{"compound": "Te2O2SeS", "space_group": "Pm", "method": "HSE12", "remark": "doubtful: it includes the strain energy of another functional's geometry", "energy of mixing from TeOSe and TeOS in the P21/m structure [meV/atom]": 2.722}